WNi2 (#63) / HISS / DOS within ~0.2 eV of EF 0.249 states/eV per atom
Pb2C (#119) / optB88-vdW / ΔHf 1.07 eV/atom
Cs3Cl2I (P-3m1) / SevenNet-0 (machine-learned potential) / cell volume per atom 48.4 Å3/atom
YCoAl5 (#123) / HSE06 (remark: doubtful: it includes the strain energy of another functional's geometry) / ΔHf -0.44 eV/atom
Pd2MgCu3 (P4/mmm), on the lattice of Pd2AgCu3 / WC / calculated energy gap 0.00 eV
AgInSe2 (#115), same cell size and shape as AgGaSe2 / HSE06 / calculated direct band gap 0.940 eV [lab value: unstrained AgInSe2 (I-42d): band gap 1.18 eV]
Al5P2As2Sb (#160) / PBEsol / elastic constant C33 142.2 GPa / elastic constant C44 33.62 GPa / Poisson's ratio (Voigt–Reuss–Hill average) 0.272 / calculated Vickers hardness (empirical relation) 5.863 GPa / polycrystalline P-wave velocity 6.051 km/s / shear sound speed (polycrystalline) 3.388 km/s
Ta2Nb3VC6 (#156) / MACE-MPA-0 (machine-learned potential) / bulk elastic modulus 333 GPa
TiAg3 (#194), (0001)-plane biaxial strain: +2% / HSE03 / DOS within ~0.2 eV of EF 0.476 states/eV per atom / spin polarisation of the electronic states near the Fermi level 20.55 % / maximum local spin moment 1.547 μ_B
Y5SbP4 (#71) / HSE12s / cell volume per atom 24.1 Å3/atom
In5PAs2Sb2 (#44), shear strain of +2.4% between the [100] and [001] directions / PBEsol / frequency of the lowest Γ-point optical mode (negative values denote imaginary frequencies) 37.21 1/cm
BeHg3S4 (#121) / r²SCAN / electron band mass 0.11 m_0
RbTaAs2 (I-42d), on the lattice of KTaAs2 / HSEsol / calculated direct band gap 0.929 eV
KHBrI (#6) / PBEsol+D3(BJ) / electron band mass 0.36 m_0
Pt6AlGe (I-42m) / MACE-MPA-0 (machine-learned potential) / shear modulus (VRH average) 57.46 GPa / E_Hill 158.7 GPa / elastic constant C11 315.3 GPa / elastic constant C12 149.6 GPa / elastic constant C13 196.0 GPa / elastic constant C33 289.1 GPa
Ag2SnSTe2 (#36) / PBEsol / shear modulus (VRH average) 12.95 GPa / E_Hill 35.67 GPa / largest normal-mode wavenumber at the simulation cell's Brillouin-zone center 272.6 1/cm / Poisson's ratio (Voigt–Reuss–Hill average) 0.377 / polycrystalline P-wave velocity 3.329 km/s / shear sound speed (polycrystalline) 1.480 km/s
Mg2Si2GeO8 (C2) / r2SCAN+D3(BJ)-ATM / ΔHf -2.72 eV/atom
TaNb3C4 (I4/mmm) / PET-OMat-S (machine-learned potential) / cell volume per atom 11.4 Å3/atom
BaCd3Sn2O8 (#6) / r²SCAN / mean Ba–neighbor distance (7 nearest neighbors) 2.673 angstrom / mean Cd–neighbor distance (7 nearest neighbors) 2.461 angstrom
Ga2NAs (P-4m2), +3% shear strain between [110] and [001] / r²SCAN / frequency of the lowest Γ-point optical mode (negative values denote imaginary frequencies) 68.65 1/cm
CaGe4O9 (C2), +1% biaxial strain in the (010) plane, other dimensions held / LDA / calculated direct band gap 3.365 eV
ScTiInAl (I4/mmm) / PBEsol / cell volume per atom 18.7 Å3/atom
Be3CdSe2Te2 (#160) / r²SCAN (remark: without LO-TO splitting) / highest Γ-point phonon frequency 543 1/cm
Cs2Ag2ZrS3Se (P1) / optB88-vdW / cell volume per atom 30.5 Å3/atom